Computed values

Sc8PTe3S3 [R-3m] | DFT-r2SCAN | Te 5p orbital occupancy per atom: 4.7 | E_F-referenced center of mass of the occupied Te 5p partial DOS: -4.02 eV | S 3p orbital occupancy per atom: 4.7 | E_F-referenced center of mass of the occupied S 3p partial DOS: -5.68 eV